surface-bound NbCl5 on silicon-terminated NbSi2(10-12) by detailed balance with unit sticking on r2SCAN+rVV10//rev-vdW-DF2 (remark: the same calculation in rev-vdW-DF2 missed its lab check on binding energies) -> log10 of the desorption rate constant in s⁻¹ at 200 °C -9.0, log10 of the desorption rate constant in s⁻¹ at 300 °C -4.3, log10 of the desorption rate constant in s⁻¹ at 400 °C -1.0
SiHBr3/W(110) by detailed balance with unit sticking on optB88-vdW//rev-vdW-DF2 (remark: the same calculation in rev-vdW-DF2 missed its lab check on binding energies; some starts fell apart, so it may be short-lived) -> log10 of the desorption rate constant in s⁻¹ at 200 °C 7.3, log10 of the desorption rate constant in s⁻¹ at 300 °C 8.8, log10 of the desorption rate constant in s⁻¹ at 400 °C 9.9
SiO adsorbed on Al-terminated θ-CuAl2(001) by detailed balance with unit sticking on r2SCAN+rVV10//rev-vdW-DF2 (remark: the same calculation in rev-vdW-DF2 missed its lab check on binding energies) -> log10 of the desorption rate constant in s⁻¹ at 200 °C -14.3, log10 of the desorption rate constant in s⁻¹ at 300 °C -8.9, log10 of the desorption rate constant in s⁻¹ at 400 °C -5.1
Zn(C2H5)(acac)(ads) on Co(0001), acac: acetylacetonate by detailed balance with unit sticking on optB88-vdW//rev-vdW-DF2 (remark: the same calculation in rev-vdW-DF2 missed its lab check on binding energies; a bond is so stretched that an adsorbate may be little more than its pieces; some starts fell apart, so it may be short-lived) -> log10 of the desorption rate constant in s⁻¹ at 200 °C 1.0, log10 of the desorption rate constant in s⁻¹ at 300 °C 4.1, log10 of the desorption rate constant in s⁻¹ at 400 °C 6.3
H2O2/Rh(111) by detailed balance with unit sticking on rev-vdW-DF2 (remark: this method missed its lab check on binding energies; some starts fell apart, so it may be short-lived) -> log10 of the desorption rate constant in s⁻¹ at 200 °C 9.1, log10 of the desorption rate constant in s⁻¹ at 300 °C 10.2, log10 of the desorption rate constant in s⁻¹ at 400 °C 10.9
cyclo[CH2CH2CH2CHCH] adsorbate on the Si-terminated (110) surface of Mo5Si3 by detailed balance with unit sticking on optB88-vdW//rev-vdW-DF2 (remark: the same calculation in rev-vdW-DF2 missed its lab check on binding energies) -> log10 of the desorption rate constant in s⁻¹ at 200 °C 2.4, log10 of the desorption rate constant in s⁻¹ at 300 °C 5.1, log10 of the desorption rate constant in s⁻¹ at 400 °C 7.0
RuO3/Ru(10-15) by detailed balance with unit sticking on rev-vdW-DF2 (remark: this method missed its lab check on binding energies) -> log10 of the desorption rate constant in s⁻¹ at 200 °C -48.8, log10 of the desorption rate constant in s⁻¹ at 300 °C -37.1, log10 of the desorption rate constant in s⁻¹ at 400 °C -28.9
adsorbed CH3Cl on the silicon-terminated (210) surface of HfSi (indexed with b < c < a) by detailed balance with unit sticking on optB88-vdW//rev-vdW-DF2 (remark: the same calculation in rev-vdW-DF2 missed its lab check on binding energies) -> log10 of the desorption rate constant in s⁻¹ at 200 °C 7.1, log10 of the desorption rate constant in s⁻¹ at 300 °C 8.4, log10 of the desorption rate constant in s⁻¹ at 400 °C 9.3